Simulation summary

O atom at the [1-100]-axis symmetric tilt grain boundary on the (11-21) plane of hcp Ru, one segregated atom for every 0.84 nm² of boundary | r²SCAN (remark: only its sign was checked against measurements; the host has moments that may be an artifact) | Rice-Wang change in the work of separation per solute atom (negative if embrittling) (solute left where the cleavage finds it): -3.62 eV | change in the work of separation per area (solute left where the cleavage finds it): -0.69 J/m²
Rh(Sc) Σ11 (113)/[1-10] symmetric tilt grain boundary, fcc Rh host with Sc at the boundary, one segregated atom for every 0.84 nm² of boundary | RPBE (remark: only its sign in r2SCAN was checked against measurements) | Rice-Wang change in the work of separation per solute atom (negative if embrittling) (solute at its most stable site on either fracture surface): -0.20 eV
B at the coincidence interface of Ir(111) with N-terminated TiN(111), one solute atom per 1.02 nm², matched at 16:13 surface cells, rotated by 13.9°, TiN strained by 0.8% and 0.8% | GGA-PBEsol (remark: the same calculation in r2SCAN missed its lab check; an idealized interface, with no sites tried inside the TiN) | Rice-Wang change in the work of separation per solute atom (negative if embrittling) (solute on the Ir fracture surface): -0.35 eV
Ti at the bcc Mo Σ11 (332)[1-10] symmetric tilt boundary, one segregated atom for every 0.93 nm² of boundary | RPBE (remark: only its sign in r2SCAN was checked against measurements) | Rice-Wang change in the work of separation per solute atom (negative if embrittling) (solute at its most stable site on either fracture surface): -0.22 eV
Co at the Σ5 (001) twist grain boundary in fcc Cu, one solute atom per 0.64 nm² | RPBE (remark: only its sign in r2SCAN was checked against measurements) | Rice-Wang change in the work of separation per solute atom (negative if embrittling) (solute at its most stable site on either fracture surface): -0.09 eV
sigma-5 (210)[001] symmetric tilt grain boundary in fcc Al with Hg impurity, one segregated atom for every 0.89 nm² of boundary | GGA-PBEsol (remark: only its sign in r2SCAN was checked against measurements) | Rice-Wang change in the work of separation per solute atom (negative if embrittling) (solute at its most stable site on either fracture surface): -0.47 eV
substitutional Cl on Si sites at the WSi<sub>2</sub>(110)/TiN(111) interface (tetragonal WSi<sub>2</sub>, N-terminated TiN), one solute atom per 0.71 nm², with TiN strained 1.2% and 0.4% to fit a 4:9 surface-cell match at 0.2° rotation | RPBE (remark: the same calculation in r2SCAN missed its lab check; an idealized interface, with no sites tried inside the TiN) | Rice-Wang change in the work of separation per solute atom (negative if embrittling) (solute on the TiN fracture surface): -1.40 eV
S substituting for Al at the Σ9 (221)[1-10] symmetric tilt grain boundary in CsCl-type RuAl, one solute atom per 0.80 nm² | GGA-PBEsol (remark: not checked against measurements) | Rice-Wang change in the work of separation per solute atom (negative if embrittling) (solute at its most stable site on either fracture surface): -1.29 eV
interstitial N at the Si-terminated NiSi<sub>2</sub>(111)–Ta-terminated WC-type TaN(0001) coincidence boundary, one solute atom per 0.88 nm², with TaN strained -1% and -1% to fit a 7:12 surface-cell match at 10.9° rotation | r²SCAN (remark: this method missed its lab check; an idealized interface, with no sites tried inside the TaN; the host has moments that may be an artifact; the conductor would break within itself first) | Rice-Wang change in the work of separation per solute atom (negative if embrittling) (solute on the TaN fracture surface): -2.03 eV | change in the work of separation per area (solute on the TaN fracture surface): -0.37 J/m²
Ti-segregated Cu(111)/wz-AlN(000-1) coincidence interface, N-terminated, one solute atom per 0.72 nm², with AlN strained -2.2% and -2.2% to fit a 13:9 surface-cell match at 13.9° rotation | RPBE (remark: the same calculation in r2SCAN missed its lab check; an idealized interface, with no sites tried inside the AlN; the fracture surfaces are metastable; the conductor would break within itself first; includes a transfer of charge that parted faces wouldn't have) | Rice-Wang change in the work of separation per solute atom (negative if embrittling) (solute on the AlN fracture surface): -3.91 eV
aluminum segregated at the Cu(111)∥C-terminated 3C-SiC(-1-1-1) coincidence interface, one solute atom per 0.72 nm², with SiC strained -1.4% and -1.4% to fit a 13:9 surface-cell match at 13.9° rotation | r²SCAN (remark: this method missed its lab check; an idealized interface, with no sites tried inside the SiC; includes a transfer of charge that parted faces wouldn't have) | Rice-Wang change in the work of separation per solute atom (negative if embrittling) (solute on the SiC fracture surface): -1.38 eV | change in the work of separation per area (solute on the SiC fracture surface): -0.31 J/m²
P on the Al sublattice at the Σ5 (310)[001] symmetric tilt GB of Cu3Au-type Al<sub>3</sub>Sc, one segregated atom for every 1.06 nm² of boundary | GGA-PBEsol (remark: not checked against measurements) | Rice-Wang change in the work of separation per solute atom (negative if embrittling) (solute left where the cleavage finds it): 0.14 eV
interstitial H at the metastable form of the coincidence interface of Al-terminated θ-CuAl2(001) with N-terminated WC-type TaN(0001), one solute atom per 1.08 nm², with TaN strained 0.1% and -3.7% to fit a 3:15 surface-cell match at 15° rotation | RPBE (remark: the same calculation in r2SCAN missed its lab check; an idealized interface, with no sites tried inside the TaN; the clean interface may be only metastable; a lower structure may exist; the fracture surfaces are metastable; the conductor would break within itself first) | Rice-Wang change in the work of separation per solute atom (negative if embrittling) (solute on the CuAl2 fracture surface): -0.17 eV
Ir(Si) Σ11 (113)/[1-10] symmetric tilt grain boundary, fcc Ir host with Si at the boundary, one segregated atom for every 0.86 nm² of boundary | r²SCAN (remark: only its sign was checked against measurements) | Rice-Wang change in the work of separation per solute atom (negative if embrittling) (solute left where the cleavage finds it): -0.83 eV | change in the work of separation per area (solute left where the cleavage finds it): -0.15 J/m²
O-doped Σ7 (321)[-111] symmetric tilt grain boundary in bcc W, one segregated atom for every 0.94 nm² of boundary | GGA-PBEsol (remark: only its sign in r2SCAN was checked against measurements) | Rice-Wang change in the work of separation per solute atom (negative if embrittling) (solute left where the cleavage finds it): -2.31 eV
Si-site P at the (131) twin boundary in the C54 phase of TiSi<sub>2</sub>, boundary solute density of one atom per 0.73 nm², a, b and c assigned from shortest to longest axis | r²SCAN (remark: not checked against measurements) | Rice-Wang change in the work of separation per solute atom (negative if embrittling) (solute left where the cleavage finds it): -0.33 eV | change in the work of separation per area (solute left where the cleavage finds it): -0.07 J/m² | free-surface segregation energy from a substitutional site in bulk TiSi2 (negative if bound) (solute left where the cleavage finds it): -0.43 eV
interstitial O at the coincidence interface of Al3Sc(111) with Si-terminated 3C-SiC(111), one solute atom per 1.16 nm², with SiC strained 4.1% and 4.1% to fit a 4:13 surface-cell match at 13.9° rotation | GGA-PBEsol (remark: the same calculation in r2SCAN missed its lab check; an idealized interface, with no sites tried inside the SiC; the conductor would break within itself first; includes a transfer of charge that parted faces wouldn't have) | Rice-Wang change in the work of separation per solute atom (negative if embrittling) (solute on the SiC fracture surface): 0.47 eV
interstitial H at the coincidence interface of Si-terminated NiSi2(111) with Ti-terminated TiN(111), one solute atom per 0.88 nm², matched at 7:12 surface cells, rotated by 10.9°, TiN strained by -2.8% and -2.8% | r²SCAN (remark: this method missed its lab check; an idealized interface, with no sites tried inside the TiN; the conductor would break within itself first) | Rice-Wang change in the work of separation per solute atom (negative if embrittling) (solute on the TiN fracture surface): -0.97 eV | change in the work of separation per area (solute on the TiN fracture surface): -0.18 J/m²
C impurity at a coherent Ir(111)–Ru(0001) interface, 0.77 nm² of interface per solute atom, supercell with 1:1 surface cells, rotation angle 0°, in-plane strains in Ru of 0.5% and 0.5% | RPBE (remark: the same calculation in r2SCAN missed its lab check; an idealized interface, with no sites tried inside the Ru; the conductor would break within itself first) | Rice-Wang change in the work of separation per solute atom (negative if embrittling) (solute on the Ir fracture surface): -1.68 eV
Zr at the coincidence interface of Cu(111) with β-Si3N4(0001), one solute atom per 0.50 nm², matched at 9:1 surface cells, rotated by 0°, Si3N4 strained by -0.3% and -0.3% | GGA-PBEsol (remark: the same calculation in r2SCAN missed its lab check; an idealized interface, with no sites tried inside the Si3N4; the conductor would break within itself first; the fracture surfaces are metastable; includes a transfer of charge that parted faces wouldn't have) | Rice-Wang change in the work of separation per solute atom (negative if embrittling) (solute on the Si3N4 fracture surface): -1.13 eV
Co-for-Al substitution at the Σ5 (310)[001] STGB of θ-CuAl<sub>2</sub>, one segregated atom for every 0.91 nm² of boundary | r²SCAN (remark: not checked against measurements; a lower, rearranged form isn't counted) | Rice-Wang change in the work of separation per solute atom (negative if embrittling) (solute at its most stable site on either fracture surface): 0.46 eV | change in the work of separation per area (solute at its most stable site on either fracture surface): 0.08 J/m² | free-surface segregation energy from a substitutional site in bulk CuAl2 (negative if bound) (solute at its most stable site on either fracture surface): -0.37 eV
Ti-decorated Mo(110)–bcc Ta(110) coincidence interface, 0.63 nm² of interface per solute atom, supercell with 9:8 surface cells, rotation angle 19.5°, in-plane strains in Ta of 1.1% and 1.1% | r²SCAN (remark: this method missed its lab check; an idealized interface, with no sites tried inside the Ta; an atom of the conductor has entered the other material) | Rice-Wang change in the work of separation per solute atom (negative if embrittling) (solute on the Ta fracture surface): 1.15 eV | change in the work of separation per area (solute on the Ta fracture surface): 0.29 J/m²
S substituting for Cu at the coincidence interface of Al-terminated θ-CuAl2(001) with two sheets of graphene, one solute in every 1.08 nm², 3:20 surface cells coincident, 15° twist, graphene lattice strained by 3.5% and -0.4% | RPBE+D4 (remark: the same calculation in r2SCAN missed its lab check; an idealized interface, with no sites tried inside the graphene) | Rice-Wang change in the work of separation per solute atom (negative if embrittling) (solute on the CuAl2 fracture surface): -0.26 eV
C substituting for Si at the coincidence interface of B20 CoSi(001) with Ti-terminated TiN(111), one solute atom per 1.15 nm², with TiN strained 1.5% and -2.4% to fit a 6:15 surface-cell match at 0° rotation | RPBE (remark: the same calculation in r2SCAN missed its lab check; an idealized interface, with no sites tried inside the TiN; the interface was relaxed in a higher electronic state; the conductor would break within itself first) | Rice-Wang change in the work of separation per solute atom (negative if embrittling) (solute on the CoSi fracture surface): 0.74 eV